PBEsol + Landauer transport run on C at the asymmetric 35.4° grain boundary (1 -4 1)/(-11 -4 5) (Σ27) in bcc Mo, lowest arrangement found, 1.58 solute atoms per nm² (remark: the same calculation in r2SCAN missed its lab check on pure metals' clean boundaries; the solute changed the boundary's structure) finished: specific resistance added to the clean boundary's = 0.026 fΩ m², specific resistance = 0.934 fΩ m², mean electron reflection probability (incident from the (1 -4 1) grain) = 54.4 %, mean electron reflection probability (incident from the (-11 -4 5) grain) = 53.7 %, Landauer conductance per area = 0.5787 ×10¹⁵ S/m²